Computed values

At the r²SCAN+rVV10 level, a free-standing (100) film of 8 cation layers cut from tetragonal (P42/nmc) Hf0.5Zr0.5O2 (indexed on a 3.6 × 3.6 × 5.2 Å cell, Hf and Zr in alternate planes, with 2 × (O replaced by 2 F) on each face per 37 Å² cell) (remark: not checked against measurements; it may have no barrier to the lower form; only metastable) shows a mean bond length of F bound to 1 cation (at the surface) of 1.89 Å, a mean Bader charge of F bound to 1 cation (at the surface) of -0.66 e, a mean bond length of F bound to 3 cations (at the surface) of 2.30 Å, a mean Bader charge of F bound to 3 cations (at the surface) of -0.78 e, a mean bond length of O bound to 3 cations (at the surface) of 2.09 Å and a mean Bader charge of O bound to 3 cations (at the surface) of -1.29 e.